Simulation summary

With r²SCAN, we obtain for V_O near an interface of HfO₂/SiO₂/Si(001) (depth 2.8 Å into a-HfO₂ from the second SiO₂–HfO₂ interface (interface 3), bonded to 4 Hf) (remark: one site in one model; the defect moves or rebonds away from this site; a lower structure may be missing; the same calculation in HSE06 missed its lab check) a defect level (+2/0) above E_V of silicon of 0.47 eV.
With HISS, we obtain for interstitial H in the Si₂N₂O/Si(001) interface region (d = 5.6 Å into Si from interface 1, 2-fold Si coordination for q = +1, 1-fold for q = -1) (remark: one site in one model; its depth differs with its charge; the same calculation in HSE06 missed its lab check) a defect level (+1/-1) above E_V of silicon of 1.09 eV.